oxidative addition CoCl2(g) + CH3CH2I(g) → Co(C2H5)Cl2I(g); ωB97M-V//ωB97X-D3(BJ) (remark: this method missed its lab check on activation energies; backside and radical paths weren't searched); Δ‡H at 298 K (quartet path, vs. separated reactants): 95.8 kJ/mol
protonolysis reaction BCl3(g) + (CH3)3CNH2(g) → BCl2NHC(CH3)3(g) + HCl(g); CCSD(T)//ωB97X-D3(BJ) (remark: the same calculation in ωB97M-V missed its lab check on activation energies); activation enthalpy ΔH‡ at 298 K for the singlet pathway from isolated reactants: 5.9 kJ/mol
the gas-phase protolysis NiCl2 + HN(CH3)2 → Ni(N(CH3)2)Cl + HCl; ωB97M-V//ωB97X-D3(BJ) (remark: this method missed its lab check on activation energies; the saddle lies below the separated products); 298 K activation enthalpy for the triplet channel measured from the separated-reactant asymptote: 51.1 kJ/mol
O-atom transfer CoCl2(g) + N2O(g) → CoOCl2(g) + N2(g); PBE0-D3(BJ)//ωB97X-D3(BJ) (remark: the same calculation in ωB97M-V missed its lab check on activation energies; a far lower saddle may exist); Δ‡H at 298 K (quartet path, vs. separated reactants): 150.0 kJ/mol
protonolysis reaction Ti(CH3O)2F2(g) + CH3OH(g) → Ti(CH3O)3F(g) + HF(g); r2SCAN-D4//ωB97X-D3(BJ) (remark: the same calculation in ωB97M-V missed its lab check on activation energies; the saddle lies below the separated products); activation enthalpy ΔH‡ at 298 K for the singlet pathway from isolated reactants: 4.7 kJ/mol
gas-phase oxidative addition Pt(CH3)2(cod) + N2H4 → Pt(CH3)2(NH2)2(cod), cod: 1,5-cyclooctadiene; r2SCAN-D4//ωB97X-D3(BJ) (remark: the same calculation in ωB97M-V missed its lab check on activation energies; spin-contaminated); activation enthalpy ΔH‡ at 298 K for the singlet pathway from isolated reactants: 228.2 kJ/mol
gas-phase abstraction Rh(Me-amd)(CO)2 + O → Rh(CH3NC(CH2)NCH3)(CO)2 + OH, Me-amd: N,N'-dimethylacetamidinate; ωB97M-V//ωB97X-D3(BJ) (remark: this method missed its lab check on activation energies; the saddle lies below the separated products); 298 K activation enthalpy for the triplet channel measured from the separated-reactant asymptote: -30.5 kJ/mol
the gas-phase ligand exchange Ti(N(CH3)2)3Cp + SiH2Cl2 → Ti(N(CH3)2)2CpCl + SiH2ClN(CH3)2; r2SCAN-D4//ωB97X-D3(BJ) (remark: not checked against measurements); activation enthalpy ΔH‡ at 298 K for the singlet pathway from isolated reactants: 26.3 kJ/mol